AlMn (space group Pm3̄m), ε_biax = +1.6% in the (110) plane / optPBE-vdW / density of states within about 0.2 eV of the Fermi level 1.061 states/eV per atom / mean Fermi velocity 2.508 10⁵ m/s / spin polarisation near the Fermi level -80.53 % / largest spin moment on one atom 1.861 μB / energy relative to the unstrained cell 4.201 meV/atom / mean in-plane stress, positive in tension 3.002 GPa; vs observed: unstrained AlMn (τ, P4/mmm): ordered moment 1.94 μB (for Mn)
AuIr₂Ti (space group P4/mmm), using the TiIr₂Cu cell parameters / HSE06 hybrid DFT / density of states within about 0.2 eV of the Fermi level 0.453 states/eV per atom / mean Fermi velocity 5.169 10⁵ m/s
IrB₂ (space group Pmmn) / HSE06 hybrid DFT / density of states within about 0.2 eV of the Fermi level 0.211 states/eV per atom
CrB-type WB, uniaxial [010] strain of +1.2% / r2SCAN+rVV10 / density of states within about 0.2 eV of the Fermi level 0.381 states/eV per atom / mean Fermi velocity 6.930 10⁵ m/s
Ge₂SiC (space group Pmm2), +3% biaxial strain parallel to (001), zero out-of-plane strain / WC / density of states within about 0.2 eV of the Fermi level 0.224 states/eV per atom / mean Fermi velocity 8.679 10⁵ m/s
Pb₃CdRh₂ (space group Fmmm) / r2SCAN meta-GGA / density of states within about 0.2 eV of the Fermi level 0.720 states/eV per atom
NiZrTi₂ (space group P4/mmm) / r2SCAN+rVV10 / density of states within about 0.2 eV of the Fermi level 0.907 states/eV per atom / mean Fermi velocity 2.817 10⁵ m/s
V₂CGe MAX phase, pressurized to 9 GPa / r2SCAN meta-GGA / density of states within about 0.2 eV of the Fermi level 0.570 states/eV per atom